Compound  System  Theory  Remark  Initial-state part of the O 1s shift (relative to O bonded to 2 H in gaseous H2O) [eV]
hydroxylated h-La$_{2}$O$_{3}$(0001) with 10.0 OH nm⁻²  O atom (in C3H8AlO2; bonded to H and Al; accepting an H bond from O) of the adsorbed product of the step O-AlMe(OiPr)* + H2O → O-Al(OH)(OiPr)* + CH4 (earlier: AlMe2(OiPr) monomer binds at O-H and loses Me as CH4), coverage 0.83 per nm²  r²SCAN ΔSCF on r²SCAN+rVV10 geometries  not checked against measurements; one of several forms of this termination; the surface is metastable, as it has a lower form; the product may have lower forms  -1.71